First-principles data

When a film with its surfaces parallel to the (10-11) planes of Co2PdNi2 (about 9 Å thick (on the ordered crystal's own axes), with Pt for the outermost Pd) is calculated with AM05, the magnetic moment is 1.01 μB per atom.
We ran r²SCAN on Rh6NiPt (Cmmm) and found that its average distance between Pt and its 12 nearest neighbours is 2.691 Å.
When Ti-site Te (Te_Ti) in TiS2 (No. 141) (1 in 8) is calculated with optB88-vdW (remark: doubtful: it includes the strain energy of another functional's geometry), the substitutional energy is 4.55 eV.
When Ni3Sb (No. 139) is calculated with HSE06 (remark: doubtful: it includes the strain energy of another functional's geometry), the enthalpy of formation is -0.18 eV/atom. Experiment gives Ni3Sb (δ, Pmmn) a formation enthalpy of -75.3 kJ/mol.